{"formula": "Sn2Pd5Ag3Au2", "sg": "Cm, No. 8", "xc": "r²SCAN", "remark": "doubtful: it includes the strain energy of another functional's geometry", "formation energy per atom [eV atom⁻¹]": -0.18}
{"formula": "In2Rh3Mg", "sg": "P-3m1, No. 164", "xc": "r²SCAN", "formation energy per atom [eV atom⁻¹]": -0.60}
{"formula": "RhCaSi", "sg": "P4/nmm, No. 129", "xc": "GGA-PBEsol", "formation energy per atom [eV atom⁻¹]": -0.87}
{"formula": "AlInS3", "sg": "Cmc2_1, No. 36", "case": "sheet, layer number N = 1", "xc": "rVV10", "formation energy per atom [eV atom⁻¹]": -0.90}
{"formula": "Mg2AgInSe4", "sg": "I-42m", "xc": "PBEsol+D3", "remark": "doubtful: it includes the strain energy of another functional's geometry", "formation energy per atom [eV atom⁻¹]": -0.79}
{"formula": "In4TeS3", "sg": "Pm, No. 6", "xc": "r²SCAN", "formation energy per atom [eV atom⁻¹]": -0.61}
{"formula": "YLa3Te4O4", "sg": "C2, No. 5", "xc": "r2SCAN+rVV10", "remark": "doubtful: it includes the strain energy of another functional's geometry", "formation energy per atom [eV atom⁻¹]": -2.63}
{"formula": "Au3Ba2", "sg": "R-3m, No. 166", "xc": "r²SCAN", "formation energy per atom [eV atom⁻¹]": -0.79}
{"formula": "KCN", "sg": "Pmmn", "xc": "LDA", "formation energy per atom [eV atom⁻¹]": -0.24, "observed": "KCN (Fm-3m): formation enthalpy -28.1 kcal/mol (298 K)"}
{"formula": "PdTi6Sb", "sg": "Pm-3, No. 200", "xc": "PET-OMat-S (machine-learned potential)", "formation energy per atom [eV atom⁻¹]": -0.38}
{"formula": "AgSi2As3", "sg": "Cc, No. 9", "xc": "SG4", "remark": "doubtful: it includes the strain energy of another functional's geometry", "formation energy per atom [eV atom⁻¹]": 0.06}
{"formula": "Cr4Mo2NbZrC4", "sg": "I4mm, No. 107", "xc": "PET-OMat-S (machine-learned potential)", "formation energy per atom [eV atom⁻¹]": -0.19}
{"formula": "Cd2Zn2Ca3", "sg": "Immm, No. 71", "xc": "r²SCAN", "formation energy per atom [eV atom⁻¹]": -0.30}
{"formula": "Sr2PdNi3As4", "sg": "P-4m2", "xc": "GGA-PBEsol", "formation energy per atom [eV atom⁻¹]": -0.72}
{"formula": "Ba2OHI", "sg": "C2/m, No. 12", "xc": "r2SCAN+D3(BJ)-ATM", "formation energy per atom [eV atom⁻¹]": -2.10}
{"formula": "Cu3TiHf", "sg": "P4/nmm, No. 129", "xc": "r2SCAN+SOC", "remark": "doubtful: it includes the strain energy of another functional's geometry", "formation energy per atom [eV atom⁻¹]": -0.13}
{"formula": "spinel Al2ZnSe4", "xc": "r²SCAN", "formation energy per atom [eV atom⁻¹]": -0.95}
{"formula": "AlSr6Sb2", "sg": "P-62m, No. 189", "xc": "BLYP", "remark": "doubtful: it includes the strain energy of another functional's geometry", "formation energy per atom [eV atom⁻¹]": -0.76}
{"formula": "CuCoLa2O6", "sg": "R-3, No. 148", "xc": "r2SCAN+rVV10", "remark": "doubtful: it includes the strain energy of another functional's geometry", "formation energy per atom [eV atom⁻¹]": -2.48}
{"formula": "AuRb4KO2Te", "sg": "P4/mmm, No. 123", "xc": "r²SCAN", "formation energy per atom [eV atom⁻¹]": -1.18}
{"formula": "MoNb2Se4Te2", "sg": "P3m1, No. 156", "xc": "optB88-vdW", "remark": "doubtful: it includes the strain energy of another functional's geometry", "formation energy per atom [eV atom⁻¹]": -0.64}
{"formula": "AlCo2Si2", "sg": "P-3m1, No. 164", "xc": "GGA-PBEsol", "formation energy per atom [eV atom⁻¹]": -0.62}
{"formula": "Co4BC", "sg": "Fdd2", "xc": "HSE", "remark": "doubtful: the cell's symmetry or starting geometry may have kept it from a lower structure", "formation energy per atom [eV atom⁻¹]": 0.54}
{"formula": "AgLaSrSe3", "sg": "P2_1/m, No. 11", "xc": "GGA-PBEsol", "formation energy per atom [eV atom⁻¹]": -1.54}